At the r2SCAN level, monoclinic Sr₃Zn₁₁ (No. 12) shows a density of states within about 0.4 eV of the Fermi level of 0.386 states/eV per atom.

At the PET-OMat-S (machine-learned potential) level, Ca8Zn3CdSi4 (Pm-3m) shows a bulk modulus of 38 GPa.